Formula & Theory & Remark & Electronic reaction energy ΔE$_{r}$ [eV] & Gibbs free energy of reaction at 200 °C and 1 bar partial pressure of each gas [eV] & Gibbs free energy of reaction at 300 °C and 1 bar partial pressure of each gas [eV] & Gibbs free energy of reaction at 400 °C and 1 bar partial pressure of each gas [eV] \\
\hline
Mo(CH$_{2}$CHCHCH$_{2}$)$_{3}$(g) + 8 O$_{3}$(g) → Mo(s) + 12 CO$_{2}$(g) + 9 H$_{2}$(g) & r2SCAN+rVV10//rev-vdW-DF2 & this method missed its lab check, putting depositions too far uphill & -61.63 & -70.11 & -71.63 & -73.16 \\
reaction Ru(CH2CHCHCH2)(CO)3(g) + 4 (CH3)2NNH2(g) → Ru(s) + 4 CH3NCH2(g) + 4 HCN(g) + 3 CO(g) + 7 H2(g) & r2SCAN+rVV10//rev-vdW-DF2 & this method missed its lab check, putting depositions too far uphill & 10.98 & -0.09 & -1.95 & -3.83 \\